crystal  symmetry  functional  result
SrNpIrO6  P-31c  r2SCAN+U  per-atom electron population of the occupied Np(6d) states 1.6; occupied Np 6d band center relative to the valence band maximum -4.82 eV; per-atom electron population of the occupied Np(5f) states 3.6; occupied Np 5f band center relative to the valence band maximum -2.31 eV; per-atom electron population of the occupied Ir(5d) states 6.6; occupied Ir 5d band center relative to the valence band maximum -3.67 eV
Cs2SrZn3F12  R-3m  hybrid DFT (HSE06)  largest sphere-integrated Zn moment magnitude 0.21 μ_B; largest sphere-integrated F moment magnitude 0.15 μ_B
K3PtO2  Pnnm  r2SCAN shifted to the HSE06 gap  static refractive index n(0) 1.89; ε_inf 3.57; n(589 nm) 1.99; long-wavelength birefringence 0.067; refractive-index anisotropy at 589 nm 0.104; E_onset (direct absorption, α = 1/μm) 2.04 eV
Pd2PtAg9  P4/mmm  DFT (r2SCAN)  product of resistivity and electron mean free path along the least favourable axis 11.4 ×10⁻¹⁶ Ω m²
Zr2NbGe2  P4/mbm  DFT (r2SCAN)  mean net atomic charge of Zr from Bader analysis 1.34 e; mean net atomic charge of Nb from Bader analysis 0.28 e; mean net atomic charge of Ge from Bader analysis -1.49 e
Rb2YTe3O12  R-3m  hybrid DFT (HSE06)  calculated bandgap energy 0.00 eV
Rb8Au2O3  C2/m  r2SCAN+rVV10 shifted to the HSE06 gap  refractive index at 589 nm for light polarized along b 2.26; index of refraction at 589 nm for light polarized 15° from the c-axis 2.28; 589 nm refractive index along an indicatrix axis inclined at 33° to a 2.40
MnPd6Cu  Fm-3m  DFT (r2SCAN)  Cu NQCC (absolute value) 0.639 MHz; Cu NQR frequency ν_NQR (highest line) 0.319 MHz
VAgGa  P4/nmm  DFT (r2SCAN)  per-atom electron population of the occupied Ga(4p) states 2.5; centre of gravity of the occupied Ga 4p states with respect to the Fermi energy -3.32 eV
CuAuSbTe  R-3m  DFT (r2SCAN)  V_zz(Cu) 1.86 ×10²¹ V/m²; η of the EFG at Cu 0.00; Cu NQCC (absolute value) 9.90 MHz; Cu NQR frequency ν_NQR (highest line) 4.95 MHz; V_zz(Te) 2.87 ×10²¹ V/m²; η of the EFG at Te 0.00
Ca2Mg3Ir2  C2/m  DFT (r2SCAN)  stiffness coefficient c46 2.2 GPa
Gd2Ge2O7  C2/m  DFT (r2SCAN)  Pugh ratio (K/G) 2.77; longitudinal acoustic velocity 5.58 km s⁻¹; v_t 2.75 km s⁻¹; mean sound speed 3.09 km s⁻¹; Debye temperature 377 K; minimum lattice thermal conductivity κ_min 1.0 W/mK
Ba2RhIrZn6  R-3m  DFT (r2SCAN)  absorptive part ε_2 of the interband dielectric function averaged from 800 to 2500 nm 21
LuBiO3  Pnma  DFT (r2SCAN)  stiffness coefficient c44 76.9 GPa; stiffness coefficient c55 59.7 GPa; stiffness coefficient c66 65.3 GPa
CsLi2SbS4  I-42m  hybrid DFT (HSE06)  calculated bandgap energy 3.28 eV
HfTi2Ni3PdAs4  Pm  DFT (r2SCAN)  Hf-5d N(E_F) per eV per Hf atom 0.15; Ti-3d N(E_F) per eV per Ti atom 0.34; Ni-3d N(E_F) per eV per Ni atom 0.14; Pd-4d N(E_F) per eV per Pd atom 0.073; As-4s N(E_F) per eV per As atom 0.003; As-4p N(E_F) per eV per As atom 0.055